DFT results

Calculations on Ru(CH3C(O)CHC(CH2)O)(acac)2 adsorbed on Ru(0001) precovered with 15.7 Si per nm² (1.59 nm² cell, acac: acetylacetonate) with rev-vdW-DF2 (remark: this method missed its lab check on clean surfaces; close to its periodic image, so may depend on the cell's size; the search may have missed a lower arrangement of the layer; it binds differently on the clean surface) yield a change in adsorption energy from the clean surface (positive if weaker) of 1.24 eV.